DFT results

With r²SCAN+rVV10, we obtain for a t-Hf0.5Zr0.5O2 (101) slab in vacuum (P42/nmc, 5 cation layers) (3.6 × 3.6 × 5.2 Å indexing cell, Hf,Zr alternating planes, 2 N for 3 O, 1× on each face per 45 Å²) (remark: not checked against measurements; it may have no barrier to the lower form; only metastable) an absolute out-of-plane polar displacement of the cations with respect to the anions at mid-film of 0.001 Å.